Simulation summary

Formula, Symmetry, Functional, Remark, Enthalpy of mixing ΔH_mix from the P-3m1 end members PtS2 and PtSe2 [meV per atom]
trigonal Pt2 S1 Se3, P-3m1, SCAN+rVV10, -, 4.413
trigonal Pt1 S1 Se1, P3m1, r2SCAN+rVV10, doubtful: it includes the strain energy of another functional's geometry, 11.81